First-principles data

Crystal; Space group; System; Functional; Remark; Result
Cl3 Si1; R-3; pressure: 2 GPa; rVV10; -; calculated band gap 4.74 eV
Fe5 Mo1; C2/m; lattice parameters set to MoCr₅ values; PET-OMat-S (machine-learned potential); without LO-TO splitting; highest Γ-point phonon frequency 284 1/cm